First-principles data

1. Rb2InAsI6 in R3, external pressure of 1 GPa: PBEsol (remark: without LO-TO splitting) highest optical phonon frequency at Γ 135 cm-1